Simulation summary

crystal; symmetry; method; bulk modulus [GPa]
Ir2TlSn2; P-3m1; PET-OMat-S (machine-learned potential); 114
Ti3W2Al11; P4mm; PET-MAD-S 1.6 (machine-learned potential); 118